At the rev-vdW-DF2 level, Cd1 O4 Sn3 (Cm, no. 8) (remark: doubtful) shows a hole mass (harmonic mean over directions) of 1.514 m_e.
According to PBE, Nd2Ir2O7 (Fd-3m) (+4.5% biaxial strain in the (001) plane, other dimensions held) has a mean distance to the nearest neighbour of 2.145 Å, a shortest distance from Nd to its first shell of neighbours of 2.322 Å and a longest distance from Nd to its first shell of neighbours of 2.642 Å.
At the PBE+D3(BJ) level, sulfur (S) (P3_221, no. 154) shows a hole mass (harmonic mean over directions) of 0.816 m_e.
At the PBE+D3(BJ) level, C2 Nb1 Sb1 (R3m, no. 160) (remark: doubtful) shows a static dielectric constant of 19.0.
At the MEAM (force field) level, Si3C2 (Cm) (+0.8% uniaxial strain along [010]) (remark: doubtful: it relaxed to a cell whose proportions differ from the given one's by over 8%) shows an energy relative to the unstrained cell of 1.252 meV/atom and a uniaxial stress, positive in tension of 4.227 GPa.
At the PBE+D3(BJ) level, Hf1 S2 Te2 W1 (P-6m2, no. 187) (on the lattice of WReS2Te2) shows a mean distance to the nearest neighbour of 2.657 Å and a mean distance from the Hf site to its 6 nearest neighbours of 2.895 Å.
According to PBEsol, As1 B3 Ga2 N4 (Imm2, no. 44) has a volume of 9.4 Å³/atom.
According to PBEsol, C2 Er1 Ta1 (R-3m, no. 166) has a magnetic moment of 0.70 μB/atom.